| Compound | Space group | Theory | Result |
|---|---|---|---|
| LaYPd₂ | Amm2, #38 | r²SCAN+SOC | E_f -0.88 eV atom⁻¹ |
| La2AsS | P4/mmm | HSE06 hybrid DFT | C13 24.66 GPa; C33 187.5 GPa; C44 32.10 GPa; Poisson's ratio (Voigt–Reuss–Hill average) 0.251; polycrystalline P-wave velocity 4.895 km/s; polycrystalline transverse sound velocity 2.823 km/s |
| Hf₃Rh₂Pt | P4/mmm, #123 | r2SCAN meta-GGA | orientationally averaged unscreened plasma frequency 6.285 eV; ab-plane unscreened plasma frequency 6.593 eV; unscreened plasma frequency along c 5.620 eV; ⟨ρλ⟩ (orientational average) 7.401 10⁻¹⁶ Ω m²; ρλ perpendicular to the c-axis 6.733 10⁻¹⁶ Ω m²; ρ0 × λ (∥ c) 9.233 10⁻¹⁶ Ω m² |
| KRbH₂F₄ | I422, #97 | PET-MAD-S 1.6 (machine-learned potential) | compression modulus 31 GPa |